First-principles data

With MACE-MPA-0 (machine-learned potential), we obtain for monoclinic Al2GaIn2As5 (Cm) a bulk modulus of 63 GPa.
With MACE-MPA-0 (machine-learned potential), we obtain for rhombohedral Ga2AlTiO6 (R3) a bulk modulus of 185 GPa.
Calculations on monoclinic Cd2ZnMg3Te6 (Cm) with PET-OMat-S (machine-learned potential) yield a bulk modulus of 35 GPa.
With DFT (PBEsol), we obtain for Zn4Se3Te (Amm2) a bulk modulus of 61 GPa.
With DFT (PBEsol), we obtain for trigonal ZrCdSb2 (P3m1) a bulk modulus of 44 GPa.
With SevenNet-l3i5 (machine-learned potential), we obtain for monoclinic CdZn3Mg2O6 (Cm) a bulk modulus of 117 GPa.
Calculations on orthorhombic Ti2HfN3 (Immm) with PET-MAD-S 1.6 (machine-learned potential) yield a bulk modulus of 237 GPa.
With MACE-MPA-0 (machine-learned potential), we obtain for orthorhombic Ag4KCs3O4 (Imm2) a bulk modulus of 24 GPa.
Calculations on trigonal Al3Ga2InP6 (P31m) with PET-MAD-S 1.6 (machine-learned potential) yield a bulk modulus of 78 GPa.
Calculations on orthorhombic MoWTa2 (Immm) with DFT (PBEsol) yield a bulk modulus of 254 GPa.
With DFT (PBEsol), we obtain for galena (PbS) (Fm-3m) a bulk modulus of 59 GPa. When it is measured, the bulk modulus is 52.88 GPa (galena, 298 K).
With MACE-MPA-0 (machine-learned potential), we obtain for Fe2GeS2Se (Pc) a bulk modulus of 110 GPa.
Calculations on rhombohedral AlInO3 (R32) with SevenNet-l3i5+D3(BJ) (machine-learned potential) yield a bulk modulus of 197 GPa.
Calculations on Ta2NbV3N6 (P31m) with PET-MAD-S 1.6 (machine-learned potential) yield a bulk modulus of 237 GPa.
With DFT (PBEsol), we obtain for rhombohedral GaInSc2O6 (R3) a bulk modulus of 186 GPa.
Calculations on monoclinic Cd2SrBaNa4Sb4 (Pm) with r2SCAN meta-GGA yield a bulk modulus of 31 GPa.
With PET-OMAD-S (machine-learned potential), we obtain for Mg3Cu2Ag3 (C222) a bulk modulus of 82 GPa.
With PET-OMAD-S (machine-learned potential), we obtain for orthorhombic MoW2Si6 (C222) a bulk modulus of 211 GPa.
Calculations on orthorhombic Al2GaN3 (Cmc2_1) with r2SCAN meta-GGA yield a bulk modulus of 206 GPa.
With SevenNet-0 (machine-learned potential), we obtain for Nb2W2Mo (I4/mmm) a bulk modulus of 244 GPa.
Calculations on orthorhombic GaAlLu2B8 (Amm2) with DFT (PBEsol) yield a bulk modulus of 180 GPa.
With PET-OMAD-S (machine-learned potential), we obtain for tetragonal Na6AsPSe8 (P-4) a bulk modulus of 21 GPa.
Calculations on orthorhombic Cd4SSeTe2 (Pmm2) with PET-MAD-S 1.6+D3(BJ) (machine-learned potential) yield a bulk modulus of 46 GPa.
Calculations on MnFeRh2 (Fm-3m) with PET-OMat-S (machine-learned potential) yield a bulk modulus of 199 GPa.